Calculated properties

Q: What does r2SCAN+rVV10 give for GaMg2AgSe4 (space group #31)?
A: The net magnetic moment μ is 0.00 μB per atom.

Q: What does r²SCAN give for CuLuS2 (space group #194)?
A: The net magnetic moment μ is 0.00 μB per atom.

Task: estimate the r2SCAN+U result for W2Cu3O9 (space group #62).
Answer: net magnetic moment μ 0.00 μB per atom

Q: What does r²SCAN give for Nb4TaBa3O15 (space group #127)?
A: The net magnetic moment μ is 0.00 μB per atom.

Q: What does r²SCAN give for Zr5Si2Sb2 (space group #64)?
A: The net magnetic moment μ is 0.00 μB per atom.

Q: What does r2SCAN+rVV10 give for Ga2FeSe4 (space group #164) (remark: the magnetic order is undecided)?
A: The net magnetic moment μ is 0.00 μB per atom.

Q: What does r²SCAN give for Cu3NaS3 (space group #162)?
A: The net magnetic moment μ is 0.00 μB per atom.

Q: What does r²SCAN give for ZnNb3S6 (space group P6322)?
A: The net magnetic moment μ is 0.00 μB per atom.

Q: What does r²SCAN give for hexagonal MoP?
A: The net magnetic moment μ is 0.00 μB per atom.

Q: What does r2SCAN+rVV10 give for CuSrN (space group #62)?
A: The net magnetic moment μ is 0.00 μB per atom.

Q: What does r2SCAN+rVV10 give for Ge4SbTe5 (space group #71)?
A: The net magnetic moment μ is 0.00 μB per atom.

Task: estimate the optB86b-vdW result for YSb3Te6 (space group #160).
Answer: net magnetic moment μ 0.00 μB per atom

Q: What does r²SCAN give for Hf4AlC2 (space group Cmcm)?
A: The net magnetic moment μ is 0.00 μB per atom.

Q: What does HSEsol give for Li2Tl2GeTe4 (space group Ibam)?
A: The net magnetic moment μ is 0.00 μB per atom.

Task: estimate the r2SCAN+rVV10 result for GaBiS3 (space group #11).
Answer: net magnetic moment μ 0.00 μB per atom

Q: What does r2SCAN+rVV10 give for SiS2 (space group #14)?
A: The net magnetic moment μ is 0.00 μB per atom.

Q: What does r2SCAN+rVV10 give for Zn2CaTe3 (space group #9)?
A: The net magnetic moment μ is 0.00 μB per atom.

Task: estimate the HSE result for HgCd4S5 (space group R3m).
Answer: net magnetic moment μ 0.00 μB per atom

Task: estimate the r²SCAN result for AgMg2InS4 (space group Cm).
Answer: net magnetic moment μ 0.00 μB per atom

Q: What does r²SCAN give for Na2Bi4O7 (space group C2/c)?
A: The net magnetic moment μ is 0.00 μB per atom.

Task: estimate the r²SCAN result for Ir2HfSi (space group Pnma).
Answer: net magnetic moment μ 0.00 μB per atom

Task: estimate the r²SCAN result for ZnZr6O (space group #2).
Answer: net magnetic moment μ 0.00 μB per atom

Q: What does r2SCAN+rVV10 give for Na3HgBi (space group P21/m)?
A: The net magnetic moment μ is 0.00 μB per atom.

Q: What does GGA-PBEsol give for PdNa2P (space group #63)?
A: The net magnetic moment μ is 0.00 μB per atom.

Task: estimate the r2SCAN+rVV10 result for TiGeTe6 (space group #12).
Answer: net magnetic moment μ 0.00 μB per atom

Task: estimate the r²SCAN result for BiZr2Sc (space group #63).
Answer: net magnetic moment μ 0.00 μB per atom

Task: estimate the r2SCAN+rVV10 result for KSbP2S6 (space group P21).
Answer: net magnetic moment μ 0.00 μB per atom

Q: What does r²SCAN give for Zr4InSn7 (space group I-4m2)?
A: The net magnetic moment μ is 0.00 μB per atom.

Q: What does vdW-DF3-opt2 give for Ge2Te3 (space group P-31m)?
A: The net magnetic moment μ is 0.00 μB per atom.

Q: What does r2SCAN+U give for CrCu6O8 (space group #225)?
A: The net magnetic moment μ is 0.00 μB per atom.

Q: What does r²SCAN give for ZrVF6 (space group Fm-3m)?
A: The net magnetic moment μ is 0.00 μB per atom.

Task: estimate the rev-vdW-DF2 result for Os2ThSi2 (space group #139).
Answer: net magnetic moment μ 0.00 μB per atom